DFT results

PbCu(SO4)(OH)2 in P21/m by r2SCAN+rVV10 => mean on site force constant (Pb) 94 N/m, mean on site force constant (Cu) 255 N/m, mean on site force constant (H) 241 N/m, mean on site force constant (S) 1160 N/m, mean on site force constant (O) 352 N/m
CaFe2(P2O7)2 in P-1 by r2SCAN+U => mean on site force constant (Ca) 77 N/m, mean on site force constant (Fe) 274 N/m, mean on site force constant (P) 1011 N/m, mean on site force constant (O) 367 N/m
Cu2 La2 O2 S1 Se1 in P4mm by r²SCAN => mean on site force constant (La) 186 N/m, mean on site force constant (Cu) 34 N/m, mean on site force constant (O) 145 N/m, mean on site force constant (Se) 97 N/m, mean on site force constant (S) 96 N/m
spinel magnesium gallium oxide by r²SCAN => mean on site force constant (Mg) 206 N/m, mean on site force constant (Ga) 291 N/m, mean on site force constant (O) 232 N/m
Ba7Ag(BO3)6 in P-1 by r²SCAN => mean on site force constant (Ag) 297 N/m, mean on site force constant (Ba) 93 N/m, mean on site force constant (B) 565 N/m, mean on site force constant (O) 265 N/m
As1 O6 Pd1 Sr1 in P312 by r²SCAN => mean on site force constant (Sr) 87 N/m, mean on site force constant (Pd) 603 N/m, mean on site force constant (As) 386 N/m, mean on site force constant (O) 222 N/m
Cs1 O6 Pu1 Te1 in Imma by r²SCAN => mean on site force constant (Cs) 16 N/m, mean on site force constant (Pu) 507 N/m, mean on site force constant (Te) 651 N/m, mean on site force constant (O) 184 N/m
Ga2 Mg3 Se6 in R3 by r2SCAN+rVV10 => mean on site force constant (Mg) 106 N/m, mean on site force constant (Ga) 148 N/m, mean on site force constant (Se) 123 N/m
MgAlB14 in Imma by r²SCAN => mean on site force constant (Mg) 54 N/m, mean on site force constant (Al) 212 N/m, mean on site force constant (B) 322 N/m
Ba2 O4 Ta1 in I4/mmm by r²SCAN => mean on site force constant (Ba) 91 N/m, mean on site force constant (Ta) 390 N/m, mean on site force constant (O) 143 N/m
InS in P63/mmc by r2SCAN+rVV10 => mean on site force constant (In) 141 N/m, mean on site force constant (S) 126 N/m
AuInS2 in P63/mmc by r²SCAN => mean on site force constant (Au) 119 N/m, mean on site force constant (In) 123 N/m, mean on site force constant (S) 159 N/m